1. AlB2-type yttrium disilicide: HSE12s calculated band gap 0.00 eV; vs experimental value: YSi2 (phase not stated): band gap = 0 eV (metallic, no gap)
2. Sc4SnGeS2 (P2/c), 2/2 superlattice: PBEsol calculated band gap 0.00 eV
3. MgMnW2O8 (P-1), 2/2 superlattice: HISS (remark: not the ground state) calculated band gap 4.07 eV
4. B2 RhIn: OFR2 calculated band gap 0.00 eV
5. La2ZrTiGe2 (P-4m2): rSCAN calculated band gap 0.00 eV
6. ordered Sn0.5Ge0.5Se2 (P2221), 2/2 superlattice: HSE06 calculated band gap 2.46 eV
7. Ca2LaScCu2Se6 (P-1), 2 + 2 superlattice: PBEsol calculated band gap 0.47 eV
8. SrRhNiBi2 (P4/nmm): PBEsol+DMFT calculated band gap 0.00 eV
9. PbSeS (P4/mbm), 1 + 1 superlattice: N12-SX calculated band gap 0.45 eV
10. Ba2Sr2Hg3Ga (Pmm2), 1/1 superlattice: HSE03 calculated band gap 0.00 eV
11. MoV4 (I4/m): r2SCAN calculated band gap 0.00 eV
12. CsGdS2 (R-3m): TASK calculated band gap 3.13 eV
13. CsGdSeS (P2/m), 1/1 superlattice: HSE06 calculated band gap 2.44 eV
14. KCuC2 (P4/mmm): HSE06 calculated band gap 3.04 eV
15. MgZnC (P3m1), 3 + 3 superlattice: evGW0@PBEsol calculated band gap 0.94 eV
16. Pb2Hg2S3Se (R3m): HSE06 calculated band gap 1.02 eV